## SeTeW (Pmmn, no. 59)
LDA results
calculated largest energy gap near the Fermi level: 0.795 eV
calculated energy gap between occupied and unoccupied states: 0.795 eV

## Se3TeZr2 (Cm, no. 8), 2D sheet, thickness of 2 layers
r²SCAN results
calculated smallest valence-to-conduction band gap at the same k-point: 0.241 eV

## PtPd5Cu6 (C2/m)
HSE results
near-Fermi-level density of states (DOS, window half-width ≈ 0.4 eV): 0.515 states/eV per atom

## Al6GaN8Y (P-42m, no. 111), neutral Cu interstitial, 32-atom supercell
GGA-PBEsol results
remark: doubtful
net spin magnetization integrated over the cell: 0.253 Bohr magnetons
highest spin moment of any atom: 0.009 Bohr magnetons

## magnesium selenide (MgSe) (Pmmn, no. 59), Ag-on-Mg substitution (site 2 of 2), 1 in every 24 substituted
GGA-PBEsol results
net spin magnetization integrated over the cell: 1 Bohr magnetons
highest spin moment of any atom: 0.191 Bohr magnetons

## C5HfTa3W (I4mm, no. 107)
r2SCAN+SOC results
near-Fermi-level density of states (DOS, window half-width ≈ 0.2 eV): 0.315 states/eV per atom

## (010)-oriented GeSc6Te5 surface (C2/m, no. 12), slab thickness = 12.2 Å
SOGGA results
WF: 3.33 eV

## (100)-oriented BiHfMg surface (P4/nmm, no. 129), slab thickness = 8.7 Å
HSE results
calculated electronic band gap: 0.00 eV

## Tl3In2I5 (C2/m), neutral I vacancy (next to 1 In and 5 Tl), 30-atom cell, from the pure elements
r²SCAN results
remark: doubtful
formation energy: 2.98 eV

## In3O4V (Imm2, no. 44)
GGA-PBEsol results
remark: doubtful
m_e*: 0.55 m_0

## KNa4I5 (Immm), neutral K-on-Na antisite (site 1 of 2), 30-atom cell, from the pure elements
SOGGA results
formation energy: -0.29 eV

## Ge2Sc2Te5 (Cm, no. 8)
PET-MAD-S 1.6 (machine-learned potential) results
remark: without LO-TO splitting
highest-frequency Γ mode without LO–TO splitting: 214 cm^-1

## MoNbAs3 (C2/m), Si substituting for As (next to 3 Mo and 1 Nb), 1 in 18
HISS results
near-Fermi-level density of states (DOS, window half-width ≈ 0.4 eV): 0.303 states/eV per atom

## (010)-oriented AlCo6Ga5 surface (Cmmm, no. 65), slab thickness = 12.0 Å
N12 results
near-Fermi-level density of states (DOS, window half-width ≈ 0.2 eV): 0.541 states/eV per atom

## CsYbI3 (Pnma), (001) surface, 16.6 Å film
HSE results
remark: 4f levels left out
calculated smallest valence-to-conduction band gap at the same k-point: 4.727 eV

## (100)-oriented AgBaSn surface (P4/nmm, no. 129), slab thickness = 12.2 Å
r²SCAN results
WF: 3.02 eV

## AlSiO3 (P-31m)
HSE results
ΔH_f: -2.86 eV/atom

## La2OS2 (Ibam), As substituting for O, 1 in 6
r²SCAN results
ΔE_sub: 7.30 eV

## YFeSi (P4/nmm), (100) surface, 6.0 Å film
PET-OMat-S (machine-learned potential) results
specific surface energy: 1.51 J/m^2

## (110)-oriented Si4TiV surface (F222, no. 22), slab thickness = 6.0 Å
rMS-RPBEl results
total magnetic moment per atom: 0.23 Bohr magnetons per atom

## Cu4MnTe4 (I-42m, no. 121)
LDA results
near-Fermi-level density of states (DOS, window half-width ≈ 0.4 eV): 0.472 states/eV per atom
spin polarization near E_F: 32.51 %
highest spin moment of any atom: 3.481 Bohr magnetons

## (001)-oriented N3Sc2Zr2 surface (C2/m, no. 12), slab thickness = 16.3 Å
GGA-PBEsol results
specific surface energy: 2.16 J/m^2

## MoIr3O8 (R-3), neutral O vacancy (next to 2 Ir and 1 Mo), 24-atom cell
GGA-PBEsol results
near-Fermi-level density of states (DOS, window half-width ≈ 0.4 eV): 0.409 states/eV per atom

## (111)-oriented CIn2Y6 surface (Fm-3m, no. 225), slab thickness = 22.4 Å
r2SCAN+D3(BJ)-ATM+SOC results
near-Fermi-level density of states (DOS, window half-width ≈ 0.2 eV): 0.712 states/eV per atom

## Mo2Nb5Ti5 (C2/m, no. 12), vanadium-on-Nb substitution (next to 2 Mo, 4 Nb and 8 Ti), 20% V doping
HSE results
near-Fermi-level density of states (DOS, window half-width ≈ 0.4 eV): 0.941 states/eV per atom

## (010)-oriented Al2CFe2La2 surface (C2/m, no. 12), slab thickness = 10.5 Å
MACE-MPA-0 (machine-learned potential) results
specific surface energy: 1.22 J/m^2

## BaGaIrSr (R3m, no. 160)
PET-OMAD-S (machine-learned potential) results
ΔH_f: -0.39 eV/atom

## AsH2InO5 (P-1, no. 2), Sn-on-As substitution, 1 in every 4 substituted
HSE results
calculated largest energy gap near the Fermi level: 2.775 eV
calculated energy gap between occupied and unoccupied states: 2.775 eV
net spin magnetization integrated over the cell: 1 Bohr magnetons
highest spin moment of any atom: 0.756 Bohr magnetons

## La6P2RhS3 (C2/m, no. 12)
HISS results
near-Fermi-level density of states (DOS, window half-width ≈ 0.4 eV): 0.388 states/eV per atom

## titanium monotelluride (TiTe) (Pnma, no. 62), (110) facet, slab thickness = 9.7 Å
HISS+SOC results
remark: doubtful
calculated smallest valence-to-conduction band gap at the same k-point: 0.521 eV

## Co3Rh2 (R-3m, no. 166)
r²SCAN results
mean atomic volume: 12.3 Å³ per atom

## BiCuRb5Sb (R3m, no. 160)
r²SCAN results
G_H: 4.76 GPa
Hill-averaged Young's modulus: 12.89 GPa
ΔE_mix vs. R-3m Rb5CuSb2 and R-3m Rb5CuBi2: 0.495 meV atom⁻¹
ν_VRH: 0.354
polycrystalline longitudinal elastic wave velocity v_l: 2.249 km s⁻¹
polycrystalline transverse sound velocity: 1.070 km s⁻¹